First-principles data

When the (1 1 0) surface plane of CsLi₂Cl₃ (space group Cmcm, no. 63) (21.9 Å thin film) is calculated with PBEsol, the average nearest-neighbor distance is 2.512 Å, the extent of the slab's atomic coordinates along the surface normal is 20.71 Å and the shortest interatomic contact is 2.260 Å.
When WHfMo2S5Se3 (space group Pm) is calculated with PBE+D3(BJ), the ρ_calc is 6.881 g/cm³, the average nearest-neighbor distance is 2.454 Å, the lattice parameter a is 5.718 Å, the cell length b is 3.272 Å, the c lattice constant is 12.27 Å and the angle β between the conventional lattice vectors a and c is 90.75 degrees.
When a neutral Ti-on-Nb antisite (Ti_{Nb}) in TiNb₂Al₉ (space group C2/m, no. 12) (24-atom host supercell) is calculated with SCAN, the D(E) averaged from about 0.4 eV below to about 0.4 eV above EF is 0.302 states/eV per atom.
When an In dopant on an Au site (In_{Au}) in beta′-AuZn (12.5% In substitution) is calculated with r2SCAN, the D(E) averaged from about 0.4 eV below to about 0.4 eV above EF is 0.238 states/eV per atom.
When a freestanding sheet of GeBi₂Se₂Te₂ (space group R3m, no. 160) (1 monolayer) is calculated with rev-vdW-DF2, the formation energy is -0.19 eV/atom.
When TiSnS4 (space group Imma) is calculated with LDA, the average volume per atom is 20.8 Å^3/atom.
When P substituting for S (site 1 of 5) in Zn8S5Se3 (space group P3m1) (6.67% P) is calculated with PBEsol (remark: doubtful), the total spin moment ms of the cell is 0.162 μB and the max. atomic spin moment ms is 0.020 μB.
When Cu₂InScO₄ (space group P-3m1, no. 164) is calculated with PBEsol, the average volume per atom is 13.1 Å^3/atom.